Calculated properties

- tetragonal SnO2(100) covered by tetragonal ZrSiSe(001): r²SCAN+rVV10 with HSE06 band edges (remark: this method failed a lab check: a barrier's change between two metals on one substrate) electron barrier -0.30 eV, hole barrier 3.15 eV
- VSe2–1L-PtS2 interface: r²SCAN+rVV10 unrelaxed work of separation 0.275 J/m², spacing 3.341 Å, work function of the contact 5.226 eV, change of vacuum level on adding the sheet 0.047 eV
- ZrO2 with a crystalline Mo3NbN4 overlayer, with 2 interfacial O atoms per nm²: r²SCAN with HSE06 band edges (remark: a learned potential made the glass; doubtful) hole barrier 3.864 eV
- Ge1−xSnx (x = 0.03125)/ZnSe interface grown on GaAs(110): HSE06 + SOC hole barrier from the first layer into the second 1.629 eV, calculated first layer's gap 0.579 eV, calculated second layer's gap 2.318 eV
- rhombohedral B6P(01-12) covered by orthorhombic Y3Ge4(001): r²SCAN+rVV10 with HSE06 band edges (remark: this method failed a lab check: a barrier's change between two metals on one substrate) electron barrier 1.38 eV, hole barrier 1.82 eV
- Hf0.6Al0.4O1.8/InP stack: r²SCAN (remark: a learned potential made the glass; this method failed its lab check) insulator density 6.799 g/cm³, insulator's optical permittivity 3.499
- Pnma LaLuO3(001) on Ia-3d Y3Al5O12(110): r²SCAN+rVV10 with HSE06 band edges valence offset (film less substrate) 0.71 eV, conduction offset (film less substrate) 1.01 eV
- cubic AlP(110) on a tetragonal Ga2AsP(112) [zincblende (110)] substrate, fit 2: r²SCAN+rVV10 with HSE06 band edges (remark: not checked against measurements) valence offset (film less substrate) -1.02 eV, conduction offset (film less substrate) -0.52 eV